{"formula": "Al5PAs4", "sg": "I-4m2", "xc": "PET-OMAD-S (machine-learned potential)", "bulk modulus [GPa]": 70}
{"formula": "tetragonal LaRu2GeP", "sg": "No. 107", "xc": "HSE06", "bulk modulus [GPa]": 135}
{"formula": "tetragonal BaZnAl3", "sg": "No. 107", "xc": "HSE06", "bulk modulus [GPa]": 53}
{"formula": "tetragonal CdAgPt2In2", "sg": "No. 115", "xc": "PBEsol", "bulk modulus [GPa]": 107}
{"formula": "tetragonal MgHgZn2S4", "sg": "No. 121", "xc": "PBEsol", "bulk modulus [GPa]": 68}
{"formula": "cubic MgHfAg2", "sg": "No. 225", "xc": "r2SCAN", "bulk modulus [GPa]": 107}
{"formula": "orthorhombic Mo4Rh3Pt", "sg": "No. 35", "xc": "PET-OMat-S (machine-learned potential)", "bulk modulus [GPa]": 259}
{"formula": "orthorhombic Fe2Co2NiPt3", "sg": "No. 69", "xc": "r2SCAN", "bulk modulus [GPa]": 214}
{"formula": "Hg7S2Se2Te3", "sg": "R3m", "xc": "PET-OMat-S (machine-learned potential)", "bulk modulus [GPa]": 38}
{"formula": "monoclinic Cd2Ge2AsP3", "sg": "No. 5", "xc": "PBEsol", "bulk modulus [GPa]": 70}
{"formula": "TaTiMo2P4", "sg": "Amm2", "xc": "PBEsol", "bulk modulus [GPa]": 206}
{"formula": "Li2IBr", "sg": "I-42d", "xc": "PBEsol", "bulk modulus [GPa]": 18}
{"formula": "rhombohedral CaCdSe2", "sg": "No. 166", "xc": "SevenNet-l3i5 (machine-learned potential)", "bulk modulus [GPa]": 58}
{"formula": "orthorhombic Ca2SnSe2S", "sg": "No. 44", "xc": "MACE-MPA-0 (machine-learned potential)", "bulk modulus [GPa]": 49}
{"formula": "orthorhombic Mo2SiGe3", "sg": "No. 38", "xc": "PET-MAD-S 1.6 (machine-learned potential)", "bulk modulus [GPa]": 166}
{"formula": "tetragonal PtAg3", "sg": "No. 123", "xc": "PET-OMAD-S (machine-learned potential)", "bulk modulus [GPa]": 142}